Computed values

According to ωB97M-V//r2SCAN+rVV10, the reaction O-H* + Ru(EtCp)2 → O-Ru(EtCp)* + EtCpH (Ru(EtCp)2 = bis(ethylcyclopentadienyl)ruthenium) at a full inhibitor layer of butyltrihydroxysilane (bound by Si(nBu)(OH)3 + H* → SiC4H11O2* + H2O; 2.8 per nm²), less one molecule per cell, on a-SiO2 with an OH site density of 4.1 sites/nm² (slab cell with a surface area of 1.45 nm²) (remark: not checked against measurements; an unconfirmed saddle; one patch of a glass that a learned potential made; the slab has a lower form) has a TS energy relative to separated reactants of 1.25 eV and a surface reaction barrier starting from the adsorbed state of 2.39 eV.
At the ωB97M-V//r2SCAN+rVV10 level, the reaction O-H* + MoO2Cl2 → O-MoO2Cl* + HCl at a full inhibitor layer of butyl(dimethylamino)dimethylsilane (bound by SiMe2(nBu)(NMe2) + H* → SiC6H15* + C2H7N; 2.7 per nm²) on amorphous Al2O3 with 7.2 OH per nm² (1.11 nm² cell) (remark: not checked against measurements; one patch of a glass that a learned potential made; the slab has a lower form) shows a TS energy relative to separated reactants of 1.04 eV, a surface reaction barrier starting from the adsorbed state of 1.53 eV, a ΔEr for forming the adsorbed products from the non-interacting reactants of 0.76 eV and an overall reaction energy, separated reactants to separated products of 0.57 eV.
According to r2SCAN+rVV10, the reaction [C3H7O]* + Hf(NMe2)4 → NMe2* + [C3H7O]Hf(NMe2)3 (Hf(NMe2)4 = tetrakis(dimethylamido)hafnium) at a full inhibitor layer of isopropanol (bound by iPrOH → C3H7O* + ½ H2; 3.8 per nm²), less one molecule per cell, on clean Ru(0001) (slab cell with a surface area of 1.57 nm²) (remark: not checked against measurements; from a constrained structure, not a true saddle; the top may be a constrained point on the way into the layer) has a TS energy relative to separated reactants of -0.39 eV.
According to r2SCAN+rVV10, the reaction Mo(CO)6 → Mo(CO)5* + CO* at a full inhibitor layer of 2,2,6,6-tetramethyl-3,5-heptanedione (enol) (bound by Hthd → C11H19O2* + ½ H2; 1.3 per nm²) on clean W(110) (slab cell with a surface area of 1.48 nm²) (remark: not checked against measurements; from a constrained structure, not a true saddle; the top may be a constrained point on the way into the layer) has a TS energy relative to separated reactants of 0.55 eV and a ΔETS = ETS(with inhibitor) − ETS(without inhibitor), best site on each surface of 6.15 eV.
According to HSE06-D3(BJ)//r2SCAN+rVV10, the reaction [C5HF6O2]* + MoCl5 → Cl* + [C5HF6O2]MoCl4 at a full inhibitor layer of hexafluoroacetylacetone (enol) (bound by Hhfac + NH2* → C5HO2F6* + NH3; 1.7 per nm²) on amorphous Si3N4 with 4.3 NH2 and 4.3 NH per nm² (1.16 nm² cell) (remark: not checked against measurements; a higher saddle may lie on the way; its edge-sharing tetrahedra may be unusually reactive; one patch of a glass that a learned potential made; the slab has a lower form) has a TS energy relative to separated reactants of 1.94 eV.